Formula	Space group	Case	Method	Remark	Result
CaPSY	R3m	-	DFT-r2SCAN	-	elastic constant C33 123.6 GPa; elastic constant C44 54.28 GPa; Poisson's ratio (Hill average) 0.212; longitudinal speed of sound in a polycrystal 6.342 km/s; transverse speed of sound in a polycrystal 3.832 km/s; elastic Debye temperature 441.3 K
6H-ZnS	P63mc	Ta substituting for Zn (site 3 of 3), 1 in 18	rSCAN	doubtful: the moment doesn't fit the electron count, so bands are partly filled on this k-mesh	net spin moment of the cell 1.5 μB; largest spin moment on one atom 0.916 μB
BiLaO4(001) surface	C2/c	slab thickness = 8.3 Å	MACE-MPA-0 (machine-learned potential)	-	surface energy 0.79 J/m²
cadmium oxide(10-10) surface	P63/mmc	slab thickness = 10.0 Å	r2SCAN+D4+SOC	-	electron affinity 4.67 eV
Fe5Si3	P63/mcm	Nb substituting for Fe (8-fold site), 1 in 20	DFT-HSE06	doubtful: it includes the strain energy of another functional's geometry	substitution energy 1.08 eV
BaGe2O7Zn2	Cmcm	-	DFT-PBEsol	-	volume 15.1 Å³ per atom
chromium pentafluoride	Pbcm	manganese at the chromium position (Mn_Cr), substitution level 1/4	DFT-HSE06	-	computed gap between filled and empty levels 1.782 eV; net spin moment of the cell 5 μB; largest spin moment on one atom 2.145 μB
AsCaNNi	P4/nmm	-	DFT-HSE06	-	computed band gap 0.00 eV
BrClGeI2Rb2	Immm	-	DFT-PBEsol	-	transverse speed of sound in a polycrystal 1.349 km/s; elastic Debye temperature 135.5 K
Ag8Cu4La	C2/m	gold at the silver position (Au_Ag) (14-fold site), substitution level 1/16	r2SCAN+SOC	doubtful: it includes the strain energy of another functional's geometry	substitution energy -0.45 eV
B2Co2Nb	Cmc21	-	SevenNet-l3i5 (machine-learned potential)	-	bulk modulus 270 GPa
Au4CeZn2(100) surface	I4/mmm	slab thickness = 10.4 Å	DFT-r2SCAN	-	density of states within about 0.2 eV of the Fermi level 0.360 states/eV per atom; spin polarisation near the Fermi level 36.16 %; largest spin moment on one atom 1.032 μB